DFT (PBEsol) gives ordered AgAl0.5In0.5S0.5Te1.5 [#1] a mean electron effective mass of 0.08 electron masses.
rVV10 gives CH8N4O4S [P-1] (at 0.5 GPa) (remark: doubtful) a mean electron effective mass of 5.88 electron masses.